| formula | space group | case | theory | energy of formation [eV/atom] |
|---|---|---|---|---|
| Cs₂KOsO₆ | Pmn2₁ | - | r2SCAN | -1.4 |
| LuSBr | P21/c | - | r2SCAN | -2.2 |
| NiCoFeO4 | Imma | - | r2SCAN+U | -1.4 |
| AgMnO3 | R-3 | - | r2SCAN+U | -1.1 |
| KSr₂CoO₄ | C2/c | - | r2SCAN+U | -2.2 |
| Sc₂GaAs | Cmcm | - | r2SCAN | -1.1 |
| Zr2Ir3Sn | R-3m | - | r2SCAN | -0.7 |
| Ba₂InBSe₅ | Pmc2₁ | - | PBE | -1.2 |
| NaTl₂InF₆ | Fm3̄m | - | HSE06 | -2.4 |
| AgSn₂SbSe₄ | Cmmm | - | HSEsol | -0.3 |
| UHfN₂ | R3̄m | - | r2SCAN | -1.8 |
| Rb₂CuO₂ | I4/mmm | - | r2SCAN | -1.1 |
| Ca2YF7 | Immm | - | r2SCAN | -4.3 |
| Lu₂Rh₃Ge | P6₃/mmc | - | r2SCAN | -0.9 |
| WNi₂Ir | Pmmn | - | r2SCAN | -0.1 |
| Sc₂Zr₅O₁₃ | Cm | - | PBE | -3.4 |
| Cs2SnI6 | Fm-3m | - | PBE | -0.9 |
| CsTmCdTe₃ | Cmcm | - | PBE | -1.1 |
| scheelite-type rubidium periodate | - | - | r2SCAN | -0.8 |
| KAs₂Te | P2₁/m | - | r2SCANh | -0.5 |
| RbPt₄Sn₄ | I4/m | spin-unpolarized | r2SCAN | -0.5 |
| Ba₃AlO | Pm3̄m | - | r2SCAN+rVV10 | -1.2 |
| TaSbO3 | C2/m | - | r2SCAN+D4 | -2.3 |
| bismuth oxyfluoride | I4/m | - | PBE | -1.7 |